Task: estimate the r2SCAN result for Cs2Pt3Te4 (Fmmm).
Answer: electron effective mass 0.63 m_0

Q: What does PBEsol give for CsRbK4Te2H2 (No. 139) (-3% uniaxial strain along [110]) (remark: without LO-TO splitting)?
A: The top zone-centre optical mode is 850 cm⁻¹.

Q: What does r²SCAN+rVV10 give for Ga2Al2BAs5 (No. 160) (+1% biaxial strain in the (10-10) plane)?
A: The calculated minimum direct band gap is 0.355 eV.

Task: estimate the ωB97X result for Bi3SbS3Te3 (No. 6).
Answer: calculated minimum direct band gap 4.732 eV

Q: What does PBEsol give for hcp In (P63/mmc)?
A: The lattice parameter along the a axis is 3.307 Å, the length of lattice vector c is 5.426 Å, the density ρ is 7.420 g cm⁻³, the mean distance to the closest neighbouring atom is 3.307 Å and the average nearest-neighbor distance around In (CN = 12) is 3.312 Å.
Measurements on In (A6, I4/mmm) find a density of 7.31 g/cm³ (298 K).

Task: estimate the r2SCAN result for Hf2Nb2N3 (No. 44).
Answer: mean density of states in a window of roughly ±0.2 eV centred on EF 0.388 states/eV per atom

Q: What does PBEsol give for NaLiSnO3 (No. 5) (remark: doubtful: the cell and its end members may not have kept one structure)?
A: The excess enthalpy over a mechanical mixture of C2/c Na2SnO3 and C2/c Li2SnO3 is 41.00 meV per atom.

Task: estimate the TM result for Cd2GeS4 (I-42m) (remark: doubtful: it includes the strain energy of another functional's geometry).
Answer: formation energy per atom -0.53 eV per atom

Task: estimate the LDA (VWN)+SOC result for Mg2Al (No. 194).
Answer: mean density of states in a window of roughly ±0.2 eV centred on EF 0.424 states/eV per atom

Task: estimate the MS-PBEl result for TaMoCo4 (F-43m) (on the lattice of HfMoCo4).
Answer: mean density of states in a window of roughly ±0.2 eV centred on EF 1.065 states/eV per atom, spin polarization near the Fermi level -9.67 % and maximum site-projected spin moment 1.432 Bohr magnetons

Q: What does HSE06 give for Cu2Ga2SeS3 (No. 5)?
A: The calculated band gap Eg is 1.96 eV.
In experiments on CuGaS1.5Se0.5 (alloy, I-42d), the optical gap is 2.14 eV (absorption).

Task: estimate the EAM (force field) result for TiCuAl4 (I4/mmm).
Answer: elastic stiffness c11 50.15 GPa, elastic stiffness c12 65.62 GPa, elastic stiffness c13 68.83 GPa, elastic stiffness c33 134.3 GPa and elastic stiffness c44 23.74 GPa

Q: What does MACE-MPA-0 (machine-learned potential) give for Rh4Pt (No. 87)?
A: The elastic stiffness c44 is 166.6 GPa, the ν (Hill average) is 0.294, the longitudinal wave velocity of the polycrystalline aggregate is 5.705 km s⁻¹, the polycrystalline shear wave velocity is 3.079 km s⁻¹ and the Debye temperature from elastic constants is 420.7 K.

Q: What does Stillinger-Weber (force field) give for Zn4SSe2Te (No. 121)?
A: The volume per atom is 23.5 A^3/atom.

Task: estimate the r2SCAN result for ScGaAl2N4 (No. 111) (+1.5% biaxial strain in the (001) plane) (remark: without LO-TO splitting).
Answer: top zone-centre optical mode 709 cm⁻¹

Task: estimate the r2SCAN result for YGaAl2N4 (Pmm2) (+2.4% uniaxial strain along [010]).
Answer: lowest ω_opt(Γ) (< 0 if imaginary) 136.7 cm⁻¹, average ε∞ 5.434 and n∞ (orientational average) 2.331

Q: What does HSE06+D3 give for AuI (No. 164)?
A: The calculated band gap Eg is 1.30 eV.

Q: What does r2SCAN give for Ge3C (No. 160) (-0.75% uniaxial strain along [11-20])?
A: The volume per atom is 17.1 A^3/atom.

Q: What does PET-OMat-S+D3(BJ) (machine-learned potential) give for NbFeP (No. 216)?
A: The K0 is 212 GPa.

Q: What does MACE-MPA-0 (machine-learned potential) give for Hf2TiRh3Ni2B (No. 38)?
A: The formation energy per atom is -0.73 eV per atom.

Task: estimate the HSE06 result for MgAg2GeO4 (No. 82).
Answer: calculated minimum direct band gap 2.192 eV

Task: estimate the PET-OMAD-S (machine-learned potential) result for ScAgTe2 (P-3m1).
Answer: formation energy per atom -0.78 eV per atom

Task: estimate the PBEsol result for InGa4As2Sb3 (No. 44) (+2% biaxial strain in the (001) plane, other dimensions held).
Answer: strain energy per atom 8.008 meV per atom and average of the two in-plane principal stresses (tension taken as positive) 2.253 GPa

Task: estimate the LDA (VWN) result for Ta2Si (No. 140) (-1.2% uniaxial strain along [100]).
Answer: mean density of states in a window of roughly ±0.2 eV centred on EF 0.570 states/eV per atom